[DFT-HSE06] alpha-quartz SiO₂ (P3₂21, #154), vacancy on the oxygen sublattice paired with a vacancy on the oxygen sublattice, charge +1, spin 1/2, about C1 symmetry, nucleus: O with 2 Si at 1.61 to 1.64 Å, 1.64 Å from the atom with the most spin, the lower in isotropic coupling's size of 2 such (remark: this charge is never the stable one): net p spin on the atom (in its PAW sphere) = 0.047 electrons
[DFT-HSE06] α-Al₂O₃ (R3̄c, #167), oxygen self-interstitial paired with the oxygen self-interstitial, charge +2, spin 1, about C1 symmetry, nucleus: O with 3 Al at 1.86 to 2.16 Å and 1 O at 2.07 Å, with the most spin: net p spin on the atom (in its PAW sphere) = 0.570 electrons
[DFT-HSE06] β-Si3N4 (P63/m), Al on Si's site next to interstitial O, charge +1, spin 1, about C1 symmetry, nucleus: N with 2 Si at 1.77 to 1.78 Å and 1 Al at 1.88 Å, with the most spin: net p spin on the atom (in its PAW sphere) = 0.445 electrons
[DFT-HSE06] monoclinic HfO₂, interstitial nitrogen atom paired with an interstitial nitrogen atom, charge +1, spin 1/2, about C1 symmetry, nucleus: N with 1 N at 1.31 Å, 1 O at 1.38 Å and 3 Hf at 2.12 to 2.87 Å, part of the defect and with the most spin (remark: this charge is never the stable one): net p spin on the atom (in its PAW sphere) = 0.268 electrons
[DFT-HSE06] sinoite (Si₂N₂O), substitutional aluminum impurity at the silicon site, charge +1, spin 1, about C1 symmetry, nucleus: O with 2 Si at 1.60 to 1.64 Å, 2.65 Å from the atom with the most spin, mean of 2 alike: net p spin on the atom (in its PAW sphere) = 0.025 electrons
[DFT-HSE06] HfZrO₄ (Pc, #7), substitutional titanium impurity at the hafnium site, polar orthorhombic phase, Hf and Zr in alternate (001) planes, charge +2, spin 1, about C1 symmetry, nucleus: O with 1 Ti at 2.08 Å, 1 Hf at 2.14 Å, 1 O at 2.24 Å and 1 Zr at 2.34 Å, 2.59 Å from the atom with the most spin (remark: a lower, rearranged state exists): net p spin on the atom (in its PAW sphere) = 0.462 electrons
[DFT-HSE06] baddeleyite (ZrO₂), interstitial fluorine atom paired with an interstitial hydrogen atom, charge +1, spin 1/2, about C1 symmetry, nucleus: O with 1 F at 2.14 Å, 3 Zr at 2.19 to 2.23 Å and 1 O at 2.25 Å, with the most spin: net p spin on the atom (in its PAW sphere) = 0.620 electrons
[DFT-HSE06] InGaZnO₄ (P2/m, #10), substitutional iron impurity at the gallium site, Ga and Zn ordered in rows, charge +1, spin 2, about Cs symmetry, nucleus: O with 1 Fe at 1.89 Å, 1 Ga at 1.92 Å and 1 Zn at 2.02 Å, 1.89 Å from the atom with the most spin, mean of 2 alike: net p spin on the atom (in its PAW sphere) = 0.100 electrons